Ca2AgAl7 [P-4m2] | DFT-PBEsol | volume per atom 20.4 Å³ per atom